Calculated properties

According to ωB97M-V//PBE0-D3(BJ), the gas-phase reaction NbOCl3 → NbCl3 + O (remark: not checked against measurements) has a ΔHr(T = 298 K) of 712.4 kJ mol⁻¹. At the r²SCAN+rVV10 level, a single layer of MoS₂ in which 1.4 S per nm² have been exchanged for F (in-plane supercell area: 1.40 nm2) shows a q_F from Bader charge analysis, averaged over added F with 3 Mo in the first coordination shell of -0.72 e and a mean F-Mo bond distance for added F coordinated to 3 Mo of 2.289 Å.